DFT results

Sc2InAlN4 (space group Cm), neutral scandium on the aluminum site (Sc_Al), 32-atom host supercell; r2SCAN+rVV10; calculated largest gap near EF: 1.633 eV; calculated HOMO-LUMO gap: 1.633 eV